First-principles data

* Bi2In2S5O (space group P1): DFT-r2SCAN hole effective mass mh* harmonically averaged over directions 0.742 m_0, maximum phonon frequency at Γ (simulation cell) 470.4 cm-1, ΔE_mix vs. R-3 BiInO3 and R-3 BiInS3 37.27 meV/atom
* Al4La (space group I4/mmm): vdW-DF-C09 E_form -0.2 eV/atom [lab value: Al4La (β'): formation enthalpy -176 kJ/mol]
* LaAgSeTe (space group R-3m): optB88-vdW hole effective mass mh* harmonically averaged over directions 0.766 m_0
* MgCd2Zn4O7 (space group R3m): DFT (LDA) (remark: doubtful: the gap is so narrow that the bands may be crossed or inverted) calculated band gap Eg 0.1 eV
* BaPtO3 (space group Cmcm): DFT-PBEsol polycrystalline shear modulus in the Voigt-Reuss-Hill approximation 63.22 GPa, Young's modulus (Voigt–Reuss–Hill average) 167.0 GPa, Voigt-Reuss-Hill Poisson ratio ν_VRH 0.321, aggregate compressional wave velocity VP 5.056 km/s, polycrystalline shear wave velocity 2.595 km/s
* Hf2TaSe3Te3 (space group P3m1): HSE06+D3(BJ) E_form -1.0 eV/atom
* La2Pt2IBr (space group C2/m): r2SCAN+D3(BJ) (remark: doubtful) electron effective mass 1.93 m_0
* Cs4Au4Se2TeS (space group Imm2): HISS calculated lowest direct band-gap energy E_dir 2.974 eV, hole effective mass mh* harmonically averaged over directions 0.742 m_0